First-principles data

Within r²SCAN, trigonal VFe<sub>3</sub>Si<sub>2</sub> (space group P-3m1, #164) is found to have an E<sub>form</sub> of -0.32 eV/atom.
orthorhombic LiSi<sub>2</sub>Sb<sub>3</sub> (space group Imm2, #44) was studied in HSEsol, where its net magnetic moment μ equals 0.00 μ_B/atom.
Within r²SCAN+U, FeNbV2O8 (space group Imm2) is found to have a theoretical density of 4.96 g/cm^3.
NaBaCeBiO6 (space group F-43m) was studied in r²SCAN, where its volume equals 15.8 Å3/atom.